First-principles data

formula, symmetry, functional, calculated excess of the least direct gap over the band gap in TASK [eV]
Nb₂TiO₆, "Pmn2₁, orthorhombic", TASK, 0.00
CuMg2AlSe4, I-42m, TASK, 0.00
defect chalcopyrite zinc aluminum selenide, -, TASK, 0.00
Ce2ThO6, Immm, TASK, 0.06
Ag2CdSiSeS3, Pmn21, TASK, 0.00
MgSc2S4, Fd-3m, TASK, 0.00
sodium zinc orthosilicate (Na₂ZnSiO₄), "Pc, monoclinic", TASK, 0.18
defect chalcopyrite cadmium thiogallate, "I4̄, tetragonal", TASK, 0.00